{"compound": "Ru-Co compound Ru5Co", "space_group": "P-6m2, no. 187", "method": "SevenNet-0 (machine-learned potential)", "heat of formation [eV/atom]": 0.09}